1. Co5PbGe (#123): DFT (PBEsol) single-crystal elastic constant C13 169.0 GPa, single-crystal elastic constant C33 191.5 GPa, single-crystal elastic constant C44 44.44 GPa, highest spin moment of any atom 1.405 μB, Poisson's ratio (Hill) 0.409, longitudinal wave velocity of the polycrystalline aggregate 4.622 km/s
2. CoCuAg (#107), at p = 8 GPa: PBEsol+DMFT calculated band gap E_g 0.00 eV